Simulation summary

| Crystal | Space group | Case | Functional | Remark | Result |
|---|---|---|---|---|---|
| In2Al2N3As | Pm, monoclinic | neutral vacant aluminum site (site 3 of 4), 32-atom cell | HSE06 | doubtful | electronic DOS in a window of about ±0.4 eV centered on the Fermi energy 0.122 states/eV per atom |
| Au2In2BiSb | P-4m2, tetragonal | neutral vacant indium site (site 2 of 2), 24-atom cell | LAK | - | electronic DOS in a window of about ±0.4 eV centered on the Fermi energy 0.392 states/eV per atom |
| Ba2Zn2Al | C2/m, monoclinic | lithium replacing zinc (9-fold site), 1 in 12 | BEEF-vdW | - | electronic DOS in a window of about ±0.4 eV centered on the Fermi energy 0.791 states/eV per atom |
| LaScC | Pmmn | neutral Sc interstitial, 36-atom cell | r2SCAN | - | electronic DOS in a window of about ±0.4 eV centered on the Fermi energy 0.745 states/eV per atom |
| Ga2NAs | Pm, monoclinic | oxygen replacing nitrogen (site 3 of 3), 1 in 6 | r2SCAN | - | electronic DOS in a window of about ±0.4 eV centered on the Fermi energy 0.136 states/eV per atom |
| Ta8W | I4/mmm, tetragonal | neutral oxygen at an interstitial site, 27-atom cell | optPBE-vdW | - | electronic DOS in a window of about ±0.4 eV centered on the Fermi energy 1.016 states/eV per atom |
| Au7Ag2 | P-31m, trigonal | - | r2SCAN | - | electronic DOS in a window of about ±0.4 eV centered on the Fermi energy 0.264 states/eV per atom |
| NiPtAl | Pnma | - | r2SCAN | - | electronic DOS in a window of about ±0.4 eV centered on the Fermi energy 0.497 states/eV per atom; Voigt–Reuss–Hill shear modulus 59.46 GPa; Hill Young's modulus E_H 162.7 GPa; ΔH_mix relative to Pt2Al (Pnma) and Ni2Al (Pnma) -21.16 meV per atom; ν_VRH 0.368; isotropic aggregate V_P 4.891 km s⁻¹ |
| Y4SnSbSe2 | P2/m, monoclinic | - | r2SCAN | - | electronic DOS in a window of about ±0.4 eV centered on the Fermi energy 0.267 states/eV per atom; Voigt–Reuss–Hill shear modulus 41.68 GPa; Hill Young's modulus E_H 103.4 GPa; ν_VRH 0.240; isotropic aggregate V_P 4.602 km s⁻¹; transverse elastic wave velocity in the polycrystal 2.691 km s⁻¹ |
| Ti3Co | Cmcm, orthorhombic | neutral oxygen at an interstitial site, 24-atom cell | AM05+U | - | electronic DOS in a window of about ±0.4 eV centered on the Fermi energy 1.139 states/eV per atom |
| HfTiGe | P4/nmm, tetragonal | neutral germanium-on-titanium antisite, 24-atom cell | PBEsol | - | electronic DOS in a window of about ±0.4 eV centered on the Fermi energy 0.658 states/eV per atom |
| FeSi-type PdAl | - | - | r2SCAN | - | electronic DOS in a window of about ±0.4 eV centered on the Fermi energy 0.261 states/eV per atom |
| ZrTi3N | Pm-3m, cubic | - | LDA | - | electronic DOS in a window of about ±0.4 eV centered on the Fermi energy 0.988 states/eV per atom |
| Sb2AsS2 | C2/m | W substituting for As, 1 in 6 | rVV10 | - | electronic DOS in a window of about ±0.4 eV centered on the Fermi energy 0.287 states/eV per atom |
| Sc4InSeS2 | P2/m, monoclinic | - | HISS | - | electronic DOS in a window of about ±0.4 eV centered on the Fermi energy 0.333 states/eV per atom |
| Ba2GaAsP | Pmmn, orthorhombic | neutral gallium-on-arsenic antisite, 30-atom cell | SCAN+rVV10 | - | electronic DOS in a window of about ±0.4 eV centered on the Fermi energy 0.356 states/eV per atom |
| Ti5Sn2 | C2/m, monoclinic | niobium replacing titanium (site 1 of 3), 1 in 20 | PBEsol | - | electronic DOS in a window of about ±0.4 eV centered on the Fermi energy 1.165 states/eV per atom |
| Zr2MnZn | P4/mmm | neutral Zn vacancy, 32-atom cell | BLYP | - | electronic DOS in a window of about ±0.4 eV centered on the Fermi energy 0.947 states/eV per atom |
| Y2AuIn8 | Cmmm, orthorhombic | lanthanum replacing yttrium, 1 in 6 | N12 | - | electronic DOS in a window of about ±0.4 eV centered on the Fermi energy 0.433 states/eV per atom |
| Sc2Ti2Sn2O | I4/mmm, tetragonal | - | r2SCAN+rVV10+SOC | - | electronic DOS in a window of about ±0.4 eV centered on the Fermi energy 0.825 states/eV per atom |
| Au5In6Sb4 | P1, triclinic | - | r2SCAN-L | - | electronic DOS in a window of about ±0.4 eV centered on the Fermi energy 0.379 states/eV per atom |
| Sc3Fe8Ga | R3m, rhombohedral | - | r2SCAN | - | electronic DOS in a window of about ±0.4 eV centered on the Fermi energy 0.687 states/eV per atom; near-E_F spin polarization -25.04 %; maximum local spin moment 2.222 μ_B |
| ScAlGe | P4/nmm | - | HSE06 | - | electronic DOS in a window of about ±0.4 eV centered on the Fermi energy 0.402 states/eV per atom |
| RhAg3Zn4 | P4/mmm, tetragonal | neutral vacant zinc site (next to 8 Ag and 6 Zn), 32-atom cell | mBEEF | - | electronic DOS in a window of about ±0.4 eV centered on the Fermi energy 0.256 states/eV per atom |